Within rVV10, substitutional Ni on the Cu site (Ni_Cu) in Cu2LaSb2Se2O4 (Fmmm) (on 1 of 6 sublattice sites) (remark: doubtful: it relaxed to a cell whose proportions differ from the given one's by over 8%) is found to have a substitution energy of 0.15 eV.
Within DFT (PBEsol), neutral antisite Pt on the Rh sublattice (Pt_Rh) (site 1 of 2) in intermetallic RuRh2Pt (I-4m2) (32-site supercell) is found to have an electronic density of states near the Fermi level (within about 0.4 eV) of 1.210 states/eV per atom.